DFT results

[PET-OMAD-S (machine-learned potential)] PdAuPb₈ intermetallic (space group C222): E_form = -0.1 eV atom⁻¹
[PBE+SOC] orthorhombic SnAg₃, biaxially strained by +1.6% in the (010) plane: DOS within ~0.2 eV of EF = 0.287 states/eV per atom
[PBE] delta′-Ti2N (space group I41/amd), -1% biaxial strain in the (100) plane: DOS within ~0.2 eV of EF = 0.437 states/eV per atom, E(ε) − E(0) = 2.958 meV per atom, average in-plane stress (σxx + σyy)/2 (tensile > 0) = -3.676 GPa
[PBEsol] M'-type TaYO₄: harmonic average of the effective mass of holes over crystal directions = 2.071 m₀
[PBE+D3(BJ)] Y₄S₃Te₃ (space group R3m): calculated Eg (direct) = 0.864 eV
[PBE+D3(BJ)] Mo₄SSe₇ (space group Cm), biaxially strained by +0.8% in the (100) plane: d_max from Mo to its first coordination shell = 2.541 Å, strain perpendicular to the (100) plane = -0.318 %
[SevenNet-l3i5 (machine-learned potential)] α-InCuSe₂, at 2 GPa: lowest optical phonon frequency at Γ (imaginary shown as negative) = 49.05 1/cm
[r2SCAN] YSn₂ intermetallic (space group Fd3̄m) (remark: without LO-TO splitting): ω_max(Γ) = 175 1/cm